an orthorhombic Zr2TiN(010) slab in No. 71 (6.1 Å film) was studied in HSE06, where its mean density of states in a window of roughly ±0.2 eV centred on E_F equals 0.534 states/eV per atom.